Simulation summary

* tetragonal In1 Mg2 Na1 Se4 (space group I$\bar{4}$2m, #121), (100) slab, 12.5 Å film: HISS theoretical band-gap energy 2.46 eV